{"compound": "Si(100)-(2×1), with one F on each dimer atom", "system": "one impact of a neutral 15 eV Ar atom, incident along the normal, aimed at a point 0.1 Å from the highest atom, which is F, on a line that passes 0.11 Å from F 1.5 Å above the top and 0.60 Å from Si at the top, slab at 0 K, depths below the host's highest atom, negative above it", "method": "r2SCAN molecular dynamics", "remark": "the total energy wasn't well conserved; one trajectory, not a mean", "slab KE at t = 111.6 fs [eV]": 5.56, "slab KE at t = 153.6 fs [eV]": 4.45, "slab KE at t = 237.6 fs [eV]": 5.78, "slab KE at t = 279.6 fs [eV]": 4.77, "slab KE at t = 321.6 fs [eV]": 4.27, "slab KE at t = 399.6 fs [eV]": 3.97}
{"compound": "clean (100)-oriented tungsten surface", "system": "one impact of a neutral 25 eV He atom, incident along the normal, on a line that passes 0.46 Å from W at the top and 1.80 Å from W 1.5 Å below the top, slab at 0 K, depths below the host's highest atom, negative above it", "method": "r2SCAN molecular dynamics", "remark": "one trajectory, not a mean", "slab KE at t = 13 fs [eV]": 1.39, "slab KE at t = 16.9 fs [eV]": 1.37, "slab KE at t = 20.8 fs [eV]": 1.31, "slab KE at t = 22.7 fs [eV]": 1.26, "slab KE at t = 26.6 fs [eV]": 1.16, "slab KE at t = 72.3 fs [eV]": 0.52}
{"compound": "clean (110)-oriented molybdenum surface", "system": "one impact of a neutral 5 eV H atom, incident along the normal, on a line that passes 0.87 Å from Mo at the top and 0.84 Å from Mo 2.1 Å below the top, slab at 0 K, depths below the host's highest atom, negative above it", "method": "r2SCAN molecular dynamics", "remark": "the total energy wasn't well conserved; one trajectory, not a mean; leaves out the loss to the electrons, which may be larger", "slab KE at t = 75.2 fs [eV]": 0.05}
{"compound": "bare Pt(111)", "system": "one impact of a neutral 6.8 eV Xe atom, incident at 30° from the normal, on a line that passes 1.34 Å from Pt at the top and 1.09 Å from Pt at the top, slab at 0 K, depths below the host's highest atom, negative above it", "method": "r2SCAN molecular dynamics", "remark": "one trajectory, not a mean", "slab KE at t = 122.4 fs [eV]": 1.94, "slab KE at t = 152.4 fs [eV]": 1.34, "slab KE at t = 210.3 fs [eV]": 1.15, "slab KE at t = 267.3 fs [eV]": 1.33, "slab KE at t = 296 fs [eV]": 1.59, "slab KE at t = 353.5 fs [eV]": 1.63}
{"compound": "rearranged form of amorphous SiO2 with F", "system": "one impact of a neutral 5 eV H atom, incident along the normal, on a line that passes 0.56 Å from F 1.4 Å below the top and 0.92 Å from Si 2.3 Å below the top, slab at 0 K, depths below the host's highest atom, negative above it", "method": "r2SCAN molecular dynamics", "remark": "one trajectory, not a mean; a learned potential made the glass", "slab KE at t = 13 fs [eV]": 0.59, "slab KE at t = 15.3 fs [eV]": 0.54, "slab KE at t = 22 fs [eV]": 0.39, "slab KE at t = 29.2 fs [eV]": 0.55, "slab KE at t = 37.5 fs [eV]": 0.45, "slab KE at t = 46.2 fs [eV]": 0.87}
{"compound": "(0001)-oriented graphite", "system": "one impact of a neutral 5 eV Ar atom, incident at 60° from the normal, on a line that passes 1.79 Å from C at the top and 1.37 Å from C at the top, slab at 0 K, depths below the host's highest atom, negative above it", "method": "r2SCAN molecular dynamics", "remark": "the total energy wasn't well conserved; one trajectory, not a mean", "slab KE at t = 223.5 fs [eV]": 0.91}
{"compound": "monoclinic-phase HfO2(-111) without adsorbates", "system": "one impact of a neutral 50 eV Ar atom, incident along the normal, on a line that passes 0.83 Å from O 1.0 Å below the top and 1.46 Å from Hf 1.5 Å below the top, slab at 0 K, depths below the host's highest atom, negative above it", "method": "r2SCAN molecular dynamics", "remark": "one trajectory, not a mean", "slab KE at t = 26.5 fs [eV]": 15.44, "slab KE at t = 31.8 fs [eV]": 18.12, "slab KE at t = 93.7 fs [eV]": 18.64, "slab KE at t = 214.4 fs [eV]": 16.84, "slab KE at t = 279.7 fs [eV]": 15.18, "slab KE at t = 339.9 fs [eV]": 15.04}
{"compound": "single-layer MoS2", "system": "one impact of a neutral 35 eV Ar atom, incident along the normal, aimed at a point 0.1 Å from the middle of the widest gap between the top atoms, on a line that passes 1.73 Å from S at the top and 1.87 Å from S at the top, slab at 0 K, depths below the host's highest atom, negative above it", "method": "r2SCAN molecular dynamics", "remark": "one trajectory, not a mean", "slab KE at t = 345 fs [eV]": 13.21}
{"compound": "rearranged a-Si3N4 slab with NH2 and NH species", "system": "one impact of a neutral 15 eV Ar atom, incident along the normal, aimed at a point 0.1 Å from the highest Si atom, on a line that passes 0.60 Å from H 0.7 Å above the top and 0.66 Å from N at the top, slab at 0 K, depths below the host's highest atom, negative above it", "method": "r2SCAN molecular dynamics", "remark": "the total energy wasn't well conserved; one trajectory, not a mean; a learned potential made the glass", "slab KE at t = 228.3 fs [eV]": 4.92}
{"compound": "clean (111)-oriented copper surface", "system": "one impact of a neutral 25 eV Ar atom, incident along the normal, on a line that passes 0.71 Å from Cu at the top and 1.90 Å from Cu at the top, slab at 0 K, depths below the host's highest atom, negative above it", "method": "r2SCAN molecular dynamics", "remark": "one trajectory, not a mean", "slab KE at t = 38 fs [eV]": 13.19, "slab KE at t = 52.6 fs [eV]": 11.35, "slab KE at t = 67.2 fs [eV]": 11.30, "slab KE at t = 80.5 fs [eV]": 8.50, "slab KE at t = 106.3 fs [eV]": 6.83, "slab KE at t = 119.2 fs [eV]": 6.27}
{"compound": "dimerized Si0.5Ge0.5(100) (2×1) with one Cl adsorbed on every dimer atom", "system": "one impact of a neutral 25 eV Ar atom, incident along the normal, on a line that passes 1.58 Å from Cl 1.9 Å above the top and 1.82 Å from Si 2.5 Å below the top, slab at 0 K, depths below the host's highest atom, negative above it", "method": "r2SCAN molecular dynamics", "remark": "the total energy wasn't well conserved; one trajectory, not a mean", "slab KE at t = 394.2 fs [eV]": 8.19, "slab KE at t = 562.2 fs [eV]": 7.24}
{"compound": "bare Ru(0001)", "system": "one impact of a neutral 25 eV Ar atom, incident along the normal, aimed at a point 0.1 Å from the middle of the widest gap between the top atoms, on a line that passes 1.46 Å from Ru at the top and 1.58 Å from Ru at the top, slab at 0 K, depths below the host's highest atom, negative above it", "method": "r2SCAN molecular dynamics", "remark": "one trajectory, not a mean", "slab KE at t = 177.2 fs [eV]": 5.91}